Formula  Space group  Case  Functional  Remark  Result
low-density amorphous InGaZnO4 (4.75 g/cm³)  -  In atom (bonded to 4 O; to 5 O without the defect; 2.16 Å from the defect) at an O vacancy (charge 0; the missing O was bonded to 3 In and 1 Ga; nearest metals In at 1.6 Å, In at 2.2 Å, In at 2.5 Å, Ga at 2.6 Å and Zn at 3.4 Å)  LAK on r2SCAN geometries  such values missed their lab check, which had only other elements; a learned potential made the glass  quadrupole coupling C_Q of ¹¹⁵In -152 MHz
cleavage of the Ge–O bond by H2SO4 in water for the Ge(OH)3-OSiH3 cluster model of oxidized SiGe  -  1 M pre-complexed etchant, +3 explicit H2O, associative route  ωB97M-V/SMD//B3LYP-D4  this method missed its lab check  Gibbs energy barrier at 25 °C (largest rise from the reactants or any minimum reached first) 40.9 kJ/mol; log10 of the Eyring rate per bond in s⁻¹ (25 °C, 1 mol/L of preassociated etchant) 5.6
gaseous CrO2Br2⁻  -  doublet, anion of: dibromodioxochromium  ωB97X-D3(BJ)  -  zero-point energy 0.234 eV; lowest harmonic wavenumber 82 cm-1; highest harmonic wavenumber 1077 cm-1
a-HfO2 with an areal fluorine density of 6.7×10¹⁴ cm⁻²  -  ligand transfer F* + HCl → Cl* + HF, which hands Cl to a top Hf atom (originally bonded to 5 F and 1 O), periodic surface cell, 1.19 nm² in area  transition-state theory on ωB97M-V//r2SCAN+rVV10  r2SCAN+rVV10 missed its lab check on barriers; a lower path may exist; a more strongly bound state lies off this path; one patch of a glass that a learned potential made; the barrier may be largely the molecule's release from another site; the products lie above the transition state; the surface is metastable, as it has a lower form  log10 of the rate constant of crossing the barrier in s⁻¹ (from the adsorbed state, 150 °C) 6.0; log10 of the rate constant of crossing the barrier in s⁻¹ (from the adsorbed state, 250 °C) 7.4; log10 of the rate constant of crossing the barrier in s⁻¹ (from the adsorbed state, 350 °C) 8.3
freestanding (100)-oriented rutile TiO2 (P42/mnm) film 10 cation layers thick  -  without adsorbed species  r2SCAN+rVV10  not checked against measurements; the k-mesh can miss a band edge  ionisation energy (face with the higher vacuum level) 7.81 eV; ionisation energy (face with the lower vacuum level) 7.79 eV; electron affinity (face with the higher vacuum level) 5.46 eV; electron affinity (face with the lower vacuum level) 5.43 eV; computed band gap (counting any surface states) 2.35 eV
single W atom on freestanding 1T-SnS2 monolayer with one S vacancy in the top S layer  -  at the preferred binding site  r2SCAN+rVV10  -  height above the sheet's mid-plane -1.24 Å; Bader charge of W 1.25 e; Hirshfeld moment of W 0.00 μB; net spin moment 0 μB; shortest W-S distance 2.25 Å; shortest W-Sn distance 2.77 Å
gaseous ZrCl(OEt)  -  name: chloro(ethoxo)zirconium  B2GP-PLYP-D3(BJ)//ωB97X-D3(BJ)  not checked against measurements; a ground state's spin is unsure; not a one-electron transition, so may not be a spectrum's first strong band  vertical ionization energy 6.68 eV
Ca + Cs system (two neutral atoms in free space)  -  lowest-lying state found, taken as positive with the positive pole at Cs  scalar-relativistic r2SCAN  -  dipole moment (3.25 Å apart) 6.51 D; dipole moment (3.5 Å apart) 6.87 D; dipole moment (3.75 Å apart) 3.18 D; dipole moment (4 Å apart) 3.63 D
gas-phase reaction Al(NEtMe)3 → Al(NEtMe)2 + NEtMe  -  -  a collision-limit estimate on ωB97M-V//PBE0-D3(BJ)  not checked against measurements  log10 of an upper bound on the high-pressure rate constant in s⁻¹ (200 °C) -23.1; log10 of an upper bound on the high-pressure rate constant in s⁻¹ (300 °C) -15.5; log10 of an upper bound on the high-pressure rate constant in s⁻¹ (400 °C) -10.2
first transition state in the aqueous cleavage of the Si-O bond of Si(CH3)2(OH)-OH (a cluster model of a low-k organosilicate) by HF  -  3 further explicit waters, etchant at 1 mol/L, associative path; at this point: Si-F forms and 3 H transfers  ωB97M-V/SMD//B3LYP-D4  -  Si-O Wiberg bond order (bond to the leaving group) 0.60; intrinsic atomic orbital charge on the central Si 1.70 e; intrinsic atomic orbital charge on the leaving O -0.97 e; Si-F Wiberg bond order (forming bond) 0.30
polar dissociation of an isolated BHI molecule to BI⁺ and H⁻ by electron impact  -  -  r2SCAN-D4//ωB97X-D3(BJ)  not checked against measurements  thermochemical threshold energy at 0 K 11.41 eV
gaseous C2HF3  -  name: trifluoroethylene  ωB97M-V//ωB97X-D3(BJ)  not checked against measurements; the ion is at best metastable  anion vertical detachment energy 1.17 eV
bare TiN(100) versus amorphous SiO2 with 4.1 OH per nm²  -  initial uptake of (2,4-dimethylpentadienyl)(ethylcyclopentadienyl)ruthenium after the inhibitor (dimethylamino)trimethylsilane (100 Pa; a full layer wherever it stays), precursor at 10 Pa  transition-state theory on optB88-vdW//r2SCAN+rVV10 (no better than guessing on published processes)  r2SCAN+rVV10 missed its lab check on sticking probabilities; first steps on ideal surfaces, not a film's selectivity; one patch of a glass that a learned potential made; the slab has a lower form; this approach missed its lab check on selectivity; uptake on SiO2 is rough; uptake on TiN(100) may be too high  log10 of the uptake rate on TiN(100) over that on SiO2 (150 °C) 21.7
β-Ga2O3  -  gallium monovacancy (V_{Ga}), charge +2, spin 3/2, on the Ga site with 4 O at a mean 1.84 Å, about C1 symmetry, nucleus: Ga with 4 O at 1.83 to 1.87 Å, 6.17 Å from the atom with the most spin, mean of 2 alike  HSE06  a lower, rearranged state exists; the state is in doubt; the ground state is unsure; the isotropic part lacks core polarization  isotropic ⁶⁹Ga hyperfine coupling a -16.0 MHz; axial ⁶⁹Ga hyperfine coupling b (A∥ = a + 2b) 0.34 MHz
gas-phase reaction AlBr3 + H2S → AlBr2(SH) + HBr  -  -  transition-state theory on ωB97M(2)//ωB97M-V  not checked against measurements; the saddle lies below the separated products; the barrier from the reactants' complex may be much higher  log10 of the rate per molecule in s⁻¹ under 100 Pa of the co-reactant (200 °C) 0.0; log10 of the rate per molecule in s⁻¹ under 100 Pa of the co-reactant (300 °C) 0.5; log10 of the rate per molecule in s⁻¹ under 100 Pa of the co-reactant (400 °C) 0.9
AlN  P6_3mc  substitutional Ge on the N site at the (11-20) prismatic stacking fault, shift vector 1/2[1-101], supercell charge -1  r2SCAN  -  Bader charge of Ge (on the site nearest the fault plane) -2.80 e; distance from Ge to its nearest atom (on the site nearest the fault plane) 2.214 Å; Bader charge of Ge (far from the fault) -2.83 e; distance from Ge to its nearest atom (far from the fault) 2.203 Å
O vacancy with added F near the HfO2/Si(001) interface  -  0.3 Å into the amorphous HfO2 from interface 1, the upper (001) face of Si against HfO2  HSE06  one site in one model  net spin moment (charge state 0) 1 μB; length of the F atom's shortest bond, to Si (charge state 0) 1.662 Å; intrinsic atomic orbital (IAO) charge of the F atom (charge state 0) -0.53 e; largest Hirshfeld spin of one atom, on Si (charge state 0) 0.46 μB
gaseous VOBr2  -  name: dibromooxovanadium  ωB97X-D3(BJ)  -  V-O distance 1.540 Å; V-Br distance (center to ligand) 2.307 Å; Br-V-Br angle 125 degrees; Br-V-O angle 118 degrees
Si(100)-(2×1), with one OH and one H on each dimer, and every OH on the same side of the row  -  N atom (in C11H24N3Zr; bonded to 2 C and Zr; accepting an H bond from O; one of 2 alike) of reacted ZrCp(NMe2)3 (turned into C11H24N3Zr (with H from the slab, on O)), coverage 0.85 per nm²  HSE06 ΔSCF on r2SCAN+rVV10 geometries  its lab check passed, but had no case like this; other products may be lower  core-level N 1s binding energy (from the vacuum level of the adsorbate-free surface, calibrated to one measured line) 402.13 eV
Si3Ge (P-4m2) doped with gallium to 3.8×10²⁰ cm⁻³ (1.04% of the silicon sites)  -  ordered alloy, periodic array of neutral dopants, site beside 2 Si and 2 Ge, at the undoped r2SCAN lattice, site symmetry mm2, no spin-orbit coupling  TASK on r2SCAN geometries  not checked against measurements; another form is close in energy, and other methods may prefer it  Fermi level below the valence band edge 0.202 eV; Fermi level below the conduction band edge 0.908 eV
unimolecular decomposition of B(SiH3)Cl2(g) to B(SiH3)Cl(g) and Cl(g)  -  -  r2SCAN-D4//ωB97X-D3(BJ)  not checked against measurements  bond dissociation energy at 0 K 4.95 eV
o-Hf0.5Zr0.5O2 layer with TiN(111) contacts on both sides and a surplus of 5.6 O atoms per nm²  -  N atom (bonded to 4 Ti at 1.85 to 2.43 Å; 2.2 Å from the defect's centre; 0.4 Å into the electrode from the electrode's outer plane that the polarization points towards) at interstitial O (2.6 Å into the electrode from the electrode's outer plane that the polarization points towards) in a stack  LAK ΔSCF on r2SCAN geometries  atoms' shifts narrowly missed their lab check; one small model of the interface; the oxide has a head-to-head domain wall  core-level N 1s binding-energy shift (relative to the same atom without the defect) -1.40 eV
NiSi2  -  loosely packed step along the [11-2] direction on the (111) facet, fluorite structure, unreconstructed, terrace ending in a whole Si-Ni-Si layer, one layer high, from the vicinal (021) surface with terraces 3.8 Å wide, third lowest-energy edge termination in PBEsol at midway chemical potentials, whose least coordinated atom is Si with 4 neighbours, stoichiometric, for the Si atom with 9 neighbours within 2.80 Å  PBEsol  -  outward displacement from the bulk site (normal to the vicinal surface) 0.06 Å; mean change in its bond lengths from the bulk 0.4 %
bare Mo(110)  -  reaction Mo(CO)6 → Mo(CO)5* + CO* at a full inhibitor layer of trimethylamine (bound by NMe3 → C3H8N* + ½ H2; 3.3 per nm²), less one molecule per cell,, 1.54 nm² cell  rev-vdW-DF2//r2SCAN+rVV10  not checked against measurements; from a constrained structure, not a true saddle; the inhibitors move aside, over an unknown barrier  transition-state energy (relative to the separated reactants) -4.15 eV; shift of the transition-state energy by the inhibitor (inhibited less uninhibited surface, each at its best site) 0.48 eV
amorphous phase of In-Ga-Zn-O with 1:3:6 cation stoichiometry  -  O atom (bonded to 1 In and 3 Zn; 3.74 Å from the defect) at an O vacancy (charge 0; the missing O was bonded to 1 In, 2 Ga and 1 Zn; nearest metals Ga at 1.7 Å, Ga at 1.7 Å, Zn at 1.8 Å, In at 2.7 Å and Ga at 3.2 Å)  r2SCAN  such values missed their lab check; a learned potential made the glass  quadrupole coupling C_Q of ¹⁷O 1.67 MHz; field-gradient asymmetry η 0.77
the gas-phase reaction HfCl4 + Si(OCH3)(OSiH3)3 → Hf(OSi(OSiH3)3)Cl3 + CH3Cl  -  second reactant: a molecular model of a methoxy group; surface modeled: silica  ωB97X-D3(BJ)  -  reaction entropy at 298 K and 1 bar -34.6 J/(mol K); zero-point contribution to the reaction enthalpy -1.4 kJ/mol
gas-phase dissociation Fe(CO)3(SMe2) → Fe(CO)3 + Me2S  -  -  PBE0-D3(BJ)//ωB97X-D3(BJ)  not checked against measurements; a ground state's spin is unsure  bond dissociation energy at 0 K 1.28 eV
BeTe  F-43m  (110) antiphase boundary  LDA on r2SCAN geometries  not checked against measurements  fault energy 1853 mJ/m²
gas-phase ion-pair formation e⁻ + SiHMe(OEt)2 → SiMe(OEt)2⁺ + H⁻ + e⁻  -  -  ωB97M-V//ωB97X-D3(BJ)  not checked against measurements  thermochemical threshold energy at 0 K 8.96 eV
bare NiAl(110)  -  F atom (bonded to Ta, and to Al of the surface; one of 2 alike) of intact adsorbed TaF5, coverage 1.08 per nm²  PBEsol ΔSCF on r2SCAN+rVV10 geometries  its lab check passed, but had no case like this  core-level F 1s binding energy (from the Fermi level, calibrated to one measured line) 685.08 eV
V_Si near the SiO2/Si(001) interface, model 3  -  3.3 Å on the Si side of interface 2, site bonded to 4 Si atoms  HSE06  one site in one model; the defect moves or rebonds away from this site  net spin moment (charge state -2) 0.00 μB; shortest distance across the vacancy, Si-Si (charge state -2) 2.42 Å
gaseous Cl2  -  name: chlorine  CCSD(T)//ωB97X-D3(BJ)  -  vertical ionization energy 11.49 eV; adiabatic ionization energy 11.42 eV; adiabatic electron affinity 2.39 eV